| Crystal | Symmetry | Theory | Remark | Formation energy [eV/atom] |
|---|---|---|---|---|
| Hf4BN3 | Pm-3m | LAK | - | -1.61 |
| tetragonal AlIn2Sb3 | #119 | PET-OMAD-S (machine-learned potential) | - | -0.08 |
| tetragonal Ir3MgV2 | #123 | HSE06 | doubtful: it includes the strain energy of another functional's geometry | -0.56 |
| Zn5S4Te | Imm2 | LDA | doubtful: it includes the strain energy of another functional's geometry | -0.76 |
| Cd4TaNbN6 | C2 | HSE06 | - | -0.22 |
| rhombohedral LaRbSe2 | #166 | vdW-DF | - | -2.01 |
| Ga3AlAsSb3 | Pmm2 | r²SCAN | - | -0.29 |
| hexagonal AsCs4Na2P | #187 | r²SCAN | - | -0.41 |
| trigonal Se6SnTaTi | #156 | HSE06 | doubtful: it includes the strain energy of another functional's geometry | -0.82 |
| CdMgPtSb | F-43m | HSE06 | - | -0.19 |
| hexagonal SeSn2 | #194 | MACE-MPA-0 (machine-learned potential) | - | -0.12 |
| LaRu2Sb2 | I4/mmm | revTPSS | - | -0.54 |
| monoclinic CdLi2S3SeSn | #8 | rSCAN | doubtful: it includes the strain energy of another functional's geometry | -1.00 |
| orthorhombic AlTa2Zr3 | #65 | MS-PBEl | - | -0.03 |
| trigonal Cd5HgTe6 | #157 | HSE06 | - | -0.53 |
| tetragonal AsBaCo2Sb | #107 | LDA | doubtful: it includes the strain energy of another functional's geometry | -0.52 |